Calculated properties

## a-InGaZnO$_{4}$ at a low density of 4.75 g/cm³, Ga atom (bonded to 4 O; to 5 O without the defect; 2.58 Å from the defect) at interstitial H (charge +1; as a hydroxyl; nearest metals Ga at 2.3 Å, Ga at 2.6 Å, In at 2.7 Å, Ga at 2.9 Å and Ga at 3.1 Å)
DFT (r2SCAN) results
remark: such values missed their lab check; a learned potential made the glass; includes a lasting rearrangement of the glass
⁷¹Ga NMR quadrupolar coupling parameter C_Q: -34.7 MHz
quadrupolar asymmetry parameter η$_{Q}$: 0.68